DFT results

Calculations on a PtPdSi2(010) slab (Pmn21) (5.5 Å thick film) with vdW-DF yield an average DOS within approximately ±0.2 eV of the Fermi level of 0.585 states/eV per atom.